Simulation summary

When the Sr2Ag2Ge(0 1 0) surface [C2/c] (8.9 Å thick film) is calculated with r2SCAN meta-GGA, the surface energy per unit area is 0.73 J/m^2.
When the CoPdNi2(1 0 0) surface [I-4m2] (3.6 Å thick film) is calculated with PET-OMat-S (machine-learned potential), the surface energy per unit area is 1.94 J/m^2.
We ran WC on the ZrCrGe(10-10) surface [P-62m] (17.5 Å thick film) (remark: doubtful: it includes the strain energy of another functional's geometry) and found that its surface energy per unit area is 2.52 J/m^2.
When the CdHg2Te3(1 0 0) surface [I-4m2] (4.6 Å thick film) is calculated with HISS (remark: doubtful: it includes the strain energy of another functional's geometry), the surface energy per unit area is 0.15 J/m^2.
When the (11-20) surface of Cd3Zn2SeTe4 [R3m] (8.8 Å film) is calculated with HSE06 hybrid DFT, the surface energy per unit area is 0.23 J/m^2.
When the CaPd2GaGe(1 0 0) surface [P4/nmm] (4.2 Å thick film) is calculated with PET-OMAD-S (machine-learned potential), the surface energy per unit area is 0.98 J/m^2.
We ran vdW-DF-C09 on the Li2TlCl3(0 1 0) surface [Immm] (10.2 Å thick film) and found that its surface energy per unit area is 0.31 J/m^2.
When the HfTiGe4(1 1 0) surface [C2/m] (11.8 Å thick film) is calculated with HSE06 hybrid DFT (remark: doubtful: it includes the strain energy of another functional's geometry), the surface energy per unit area is 1.24 J/m^2.